Computed values

| Crystal | Space group | System | Method | Remark | Calculated band gap in the photodiode [eV] |
|---|---|---|---|---|---|
| MgZnTe2 | I-42d | wavelength: 355, thickness: 2000, diameter: 80, bias: 5, gap: HSE06, bands: semilocal, shift: 0.91 | HSE06, with r2SCAN's spin-orbit correction and a shift set by hand | with an input set by hand | 3.45 |
| hafnium tungstate (HfW2O8) | C2/c | wavelength: 193, thickness: 1200, diameter: 40, bias: 3, gap: HSE06, bands: semilocal | HSE06, with r2SCAN's spin-orbit correction | - | 4.69 |
| barium zirconate (BaZrO3) | I4/mcm | wavelength: 193, thickness: 2000, diameter: 80, bias: 5, gap: HSE06, bands: semilocal | HSE06, with r2SCAN's spin-orbit correction | - | 4.69 |
| zirconium tungstate (ZrW2O8) | P-31c | wavelength: 213, thickness: 1000, diameter: 30, bias: 2, gap: HSE06, bands: semilocal | HSE06, with r2SCAN's spin-orbit correction | - | 4.78 |
| ordered Ba0.8Sr0.2O | Cmcm | wavelength: 248, thickness: 2000, diameter: 80, bias: 5, gap: HSE06, bands: semilocal | HSE06, with r2SCAN's spin-orbit correction | - | 3.40 |
| Lu4In2O9 | P-3c1 | wavelength: 213, thickness: 1200, diameter: 40, bias: 3, gap: HSE06, bands: semilocal | HSE06, with r2SCAN's spin-orbit correction | - | 4.06 |
| La3In5O12 | Ia-3d | wavelength: 213, thickness: 1200, diameter: 40, bias: 3, gap: HSE06, bands: semilocal, shift: 0.72 | HSE06, with r2SCAN's spin-orbit correction and a shift set by hand | with an input set by hand | 4.41 |
| Al2CS | I-42d | wavelength: 355, thickness: 2000, diameter: 80, bias: 5, gap: HSE06, bands: semilocal | HSE06, without spin-orbit coupling | - | 2.52 |
| BaCd2As2 | Pnma | wavelength: 940, thickness: 600, diameter: 5, bias: 1.2, gap: HSE06, bands: hse06 | HSE06, with r2SCAN's spin-orbit correction | - | 0.81 |
| aluminum nitride (AlN) | Pbam | wavelength: 193, thickness: 2000, diameter: 80, bias: 5, gap: HSE06, bands: semilocal, hole mobility: 30, shift: 0.49 | HSE06, with a shift set by hand | with an input set by hand | 5.95 |
| CdGaAsS | R3m | wavelength: 530, thickness: 600, diameter: 10, bias: 0.5, gap: HSE06, bands: semilocal | HSE06, with r2SCAN's spin-orbit correction | - | 1.38 |
| Te4Se | P3121 | wavelength: 940, thickness: 600, diameter: 5, bias: 1.2, gap: HSE06, bands: hse06 | HSE06, with r2SCAN's spin-orbit correction | - | 0.62 |